First-principles data

crystal, space group, case, method, remark, result
rock-salt lutetium monosulfide, Fm3̄m, -, MACE-MPA-0 (machine-learned potential), -, largest normal-mode wavenumber at the simulation cell's Brillouin-zone center 269.9 cm-1
trigonal Cs₂TiF₆ (caesium hexafluorotitanate), P3̄m1, -, DFT (PBEsol), -, largest normal-mode wavenumber at the simulation cell's Brillouin-zone center 577.0 cm-1
ordered SiSe₁.₅S₀.₅, -, two-dimensional crystal, PET-OMAD-S (machine-learned potential), -, largest normal-mode wavenumber at the simulation cell's Brillouin-zone center 518.8 cm-1; mixing energy relative to isostructural SiS₂ and SiSe₂ sheets 3.511 meV per atom
cubic Co1 F6 K2 Na1, F4̄3m, -, SevenNet-0 (machine-learned potential), -, largest normal-mode wavenumber at the simulation cell's Brillouin-zone center 450.3 cm-1
trigonal Ag1 Au3, P3̄m1, -, EAM (force field), -, largest normal-mode wavenumber at the simulation cell's Brillouin-zone center 140.1 cm-1; alloy formation energy referenced to the P63/mmc phases of gold and silver -9.919 meV per atom
tetragonal ordered Zr₀.₅Ti₀.₅O₂, I4₁/amd, -, DFT (PBE), -, largest normal-mode wavenumber at the simulation cell's Brillouin-zone center 875.5 cm-1
tetragonal ordered Mg₀.₅Zn₀.₅O, P4/mmm, -, DFT (PBE), -, largest normal-mode wavenumber at the simulation cell's Brillouin-zone center 483.6 cm-1; ΔH_mix relative to MgO (Fm3̄m) and ZnO (Fm3̄m) -5.248 meV per atom
ScInN2, P4/mmm, -, DFT (PBE), -, largest normal-mode wavenumber at the simulation cell's Brillouin-zone center 493.9 cm-1; ΔH_mix relative to ScN (Fm3̄m) and InN (Fm3̄m) 72.99 meV per atom
ordered GaTe₀.₅S₀.₅, -, two-dimensional crystal, DFT (PBE), -, largest normal-mode wavenumber at the simulation cell's Brillouin-zone center 301.5 cm-1
orthorhombic Ag1 K2 P1, Cmcm, -, PET-MAD-S 1.6+D3(BJ) (machine-learned potential), -, largest normal-mode wavenumber at the simulation cell's Brillouin-zone center 304.6 cm-1
cubic ordered Cd₀.₂₅Hg₀.₇₅Te, P4̄3m, -, DFT (PBEsol), -, largest normal-mode wavenumber at the simulation cell's Brillouin-zone center 144.9 cm-1; ΔH_mix relative to CdTe (F4̄3m) and HgTe (F4̄3m) 2.813 meV per atom
orthorhombic Mo2 O9 W1, Cmmm, -, PET-OMat-S (machine-learned potential), -, largest normal-mode wavenumber at the simulation cell's Brillouin-zone center 908.2 cm-1
Ba2MoWO8, I-4, -, DFT (PBE), -, largest normal-mode wavenumber at the simulation cell's Brillouin-zone center 904.4 cm-1; ΔH_mix relative to BaWO₄ (I41/a) and BaMoO₄ (I41/a) 0.136 meV per atom
orthorhombic Bi1 O2 S1 Sc1, Cmcm, -, MACE-MPA-0 (machine-learned potential), -, largest normal-mode wavenumber at the simulation cell's Brillouin-zone center 607.5 cm-1
cubic Ag1 Au3 Mg4, Im3̄m, -, EAM (force field), -, largest normal-mode wavenumber at the simulation cell's Brillouin-zone center 279.7 cm-1; ΔH_mix relative to MgAu (Pm3̄m) and MgAg (Pm3̄m) 2.940 meV per atom
monoclinic Ba4 Ge2 S1 Se4 Te3, Pm, -, MACE-MPA-0 (machine-learned potential), -, largest normal-mode wavenumber at the simulation cell's Brillouin-zone center 354.8 cm-1; ΔH_mix relative to Ba₂GeSe₂Te₂ (P21/m) and Ba₂GeSe₂S₂ (P21/m) 5.557 meV per atom
Zn4Te3S, P-43m, -, r2SCAN meta-GGA, -, largest normal-mode wavenumber at the simulation cell's Brillouin-zone center 255.2 cm-1; ΔH_mix relative to ZnTe (F4̄3m) and ZnS (F4̄3m) 46.47 meV per atom
tetragonal SnO₂ (stannic oxide), P4₂/nmc, -, DFT (PBE), -, largest normal-mode wavenumber at the simulation cell's Brillouin-zone center 682.3 cm-1
orthorhombic Ag2 Cu3 Mg3, C222, -, EAM (force field), -, largest normal-mode wavenumber at the simulation cell's Brillouin-zone center 363.1 cm-1; ΔH_mix relative to Mg₃Cu₅ (C222) and Mg₃Ag₅ (C222) -3.290 meV per atom
orthorhombic As1 Cd1 P1, I2₁2₁2₁, -, PET-OMAD-S (machine-learned potential), -, largest normal-mode wavenumber at the simulation cell's Brillouin-zone center 358.7 cm-1; ΔH_mix relative to CdAs₂ (I4122) and CdP₂ (I4122) 21.92 meV per atom
orthorhombic Nb1 O8 V2 W1, Pmmm, -, MACE-MPA-0 (machine-learned potential), doubtful: it relaxed to a cell whose proportions differ from the given one's by over 8%, largest normal-mode wavenumber at the simulation cell's Brillouin-zone center 651.3 cm-1; ΔH_mix relative to WV₃O₈ (Pmmm) and WNb₃O₈ (Pmmm) -39.47 meV per atom
tetragonal ordered AlSb₀.₅As₀.₅, P4̄m2, -, DFT (PBE), -, largest normal-mode wavenumber at the simulation cell's Brillouin-zone center 359.9 cm-1
cubic ordered Si₀.₈₇₅Ge₀.₁₂₅, P4̄3m, -, DFT (PBE), -, largest normal-mode wavenumber at the simulation cell's Brillouin-zone center 490.7 cm-1; alloy formation energy referenced to the Fd3̄m phases of silicon and germanium 9.648 meV per atom
P1 Sb1 Se6 Sr2, -, two-dimensional crystal, DFT (PBEsol), -, largest normal-mode wavenumber at the simulation cell's Brillouin-zone center 430.3 cm-1